DFT results

compound; symmetry; system; theory; VBM depth below vacuum [eV]
SnPb3S4; R-3m, No. 166; (10-10) slab, 3.6 Å thick; r²SCAN; 4.64
Zn2Pd3O8; C2/m, No. 12; (100) slab, 9.4 Å thick; r2SCAN+rVV10; 7.13